First-principles data

Ta4C5 (I4/m) was studied in DFT-PBEsol, where its electronic density of states near the Fermi level (within about 0.2 eV) equals 0.386 states/eV per atom.